We ran PBEsol on neutral antisite Ge on the Sn sublattice (site 1 of 6) in monoclinic tin germanide (Sn3Ge4) in Cm (42-atom cell) and found that its N(E) within ~0.4 eV of EF is 0.113 states/eV per atom.
We ran MACE-MPA-0 (machine-learned potential) on Ca on the Na site in tetragonal NaBaAgSnSe4 in I-4 (1 in 4) and found that its substitutional energy is -1.24 eV.